Calculated properties

SrWO$_{4}$ (space group #125), La incorporated on the Sr sublattice
functional: r2SCAN with HSE06 band edges
remark: further charges may be stable
N$_{unpaired}$ (q = +1): 0.00
N$_{unpaired}$ (q = 0): 1

YSc2N3 (space group P-3m1), N vacancy, site 1b at 0 0 0.5
functional: r2SCAN with HSE06 band edges
remark: further charges may be stable; Its formation energy is below zero at every Fermi level, so either the crystal takes up this defect in bulk, or a competing phase that would limit it isn't listed
N$_{unpaired}$ (q = +3): 0.00
N$_{unpaired}$ (q = +2): 1

α-Al$_{4}$SiC$_{4}$, Al monovacancy, on the 2b lattice site, (x, y, z) = (1/3, 2/3, 0.3)
functional: r2SCAN with HSE06 band edges
remark: further charges may be stable
N$_{unpaired}$ (q = -2): 1
N$_{unpaired}$ (q = -3): 0.00

monoclinic AlNbO$_{4}$ (space group #12), Si incorporated on the Al sublattice
functional: r2SCAN with HSE06 band edges
remark: further charges may be stable
N$_{unpaired}$ (q = +1): 0.00
N$_{unpaired}$ (q = 0): 1

beta-MgSO$_{4}$, C incorporated on the O sublattice, Wyckoff position 8d at (0.12, 0.07, 0.34)
functional: r2SCAN with HSE06 band edges
N$_{unpaired}$ (q = +2): 0.00
N$_{unpaired}$ (q = +1): 1
N$_{unpaired}$ (q = 0): 0.00
N$_{unpaired}$ (q = -1): 1
N$_{unpaired}$ (q = -2): 0.00

CuAlGeS$_{4}$ (space group #82), Al monovacancy
functional: r2SCAN with HSE06 band edges
remark: further charges may be stable
N$_{unpaired}$ (q = -1): 0.00
N$_{unpaired}$ (q = -2): 1
N$_{unpaired}$ (q = -3): 0.00

YAG (Y3Al5O12) (space group Ia-3d), Si on Al's site, site 24d at 0.38 0 0.25
functional: r2SCAN with HSE06 band edges
remark: further charges may be stable
N$_{unpaired}$ (q = +1): 0.00
N$_{unpaired}$ (q = 0): 1

GaAl$_{2}$N$_{3}$ (space group #8), Ga monovacancy, 2a site at (0.33, 0, 0.66)
functional: r2SCAN with HSE06 band edges
N$_{unpaired}$ (q = +3): 0.00
N$_{unpaired}$ (q = +1): 0.00
N$_{unpaired}$ (q = 0): 3
N$_{unpaired}$ (q = -1): 2
N$_{unpaired}$ (q = -2): 1
N$_{unpaired}$ (q = -3): 0.00

Ag$_{2}$InGaSe$_{4}$ (space group #82), In monovacancy
functional: r2SCAN+rVV10 with HSE06 band edges
remark: further charges may be stable
N$_{unpaired}$ (q = +2): 1
N$_{unpaired}$ (q = 0): 1
N$_{unpaired}$ (q = -1): 0.00
N$_{unpaired}$ (q = -2): 1
N$_{unpaired}$ (q = -3): 0.00

chalcopyrite BeGeAs$_{2}$, Ge-on-As antisite defect
functional: r2SCAN with HSE06 band edges
N$_{unpaired}$ (q = 0): 1
N$_{unpaired}$ (q = -1): 0.00

Ca$_{4}$Ta$_{2}$O$_{9}$ (space group #14), Ti incorporated on the Ta sublattice, on the 4e position, fractional coordinates 0.33, 0.51, 0.16
functional: r2SCAN with HSE06 band edges
N$_{unpaired}$ (q = +2): 1
N$_{unpaired}$ (q = +1): 0.00
N$_{unpaired}$ (q = -1): 0.00
N$_{unpaired}$ (q = -2): 1

Y$_{2}$ZnS$_{4}$ (space group #62), vanadium incorporated on the Zn sublattice
functional: r2SCAN with HSE06 band edges
remark: further charges may be stable
N$_{unpaired}$ (q = +3): 0.00
N$_{unpaired}$ (q = +2): 1
N$_{unpaired}$ (q = +1): 2
N$_{unpaired}$ (q = 0): 3
N$_{unpaired}$ (q = -1): 4

ordered W$_{0.5}$Mo$_{0.5}$Se$_{2}$ (space group #187), N incorporated on the Se sublattice, Wyckoff site 2h, x = 1/3, y = 2/3, z = 0.13
functional: r2SCAN+rVV10 with HSE06 band edges
N$_{unpaired}$ (q = 0): 1
N$_{unpaired}$ (q = -1): 0.00

ordered Ga$_{0.75}$Al$_{0.25}$N (space group #215), native Ga interstitial
functional: r2SCAN with HSE06 band edges
N$_{unpaired}$ (q = +3): 0.00
N$_{unpaired}$ (q = +1): 0.00
N$_{unpaired}$ (q = 0): 1
N$_{unpaired}$ (q = -1): 0.00

Mg$_{2}$Pt$_{3}$O$_{8}$ (space group #12), Sc incorporated on the Mg sublattice
functional: r2SCAN with HSE06 band edges
N$_{unpaired}$ (q = +1): 0.00
N$_{unpaired}$ (q = 0): 1
N$_{unpaired}$ (q = -1): 0.00

Zn3Mo2O9 (space group P21/m), interstitial H
functional: r2SCAN with HSE06 band edges
N$_{unpaired}$ (q = +1): 0.00
N$_{unpaired}$ (q = 0): 1
N$_{unpaired}$ (q = -1): 0.00